Computed values

CH3 adsorbed on Ru(0001) precovered with 1.3 cod per nm², 1.59 nm² cell, cod: 1,5-cyclooctadiene / r2SCAN+rVV10//rev-vdW-DF2 (remark: the same calculation in rev-vdW-DF2 missed its lab check on clean surfaces) / adsorption energy (negative values indicate binding): -2.15 eV
N<sub>2</sub>H<sub>4</sub> adsorbed on aminated monoclinic HfO<sub>2</sub> (001) with surface densities of 3.8 bridging NH<sub>2</sub> and 3.8 bridging OH per nm², undissociated, 0.95 molecules/nm² / r2SCAN+rVV10 (remark: not checked against measurements; the surface is metastable, as it has a lower form) / E<sub>ads</sub> (negative for stable adsorption): -1.20 eV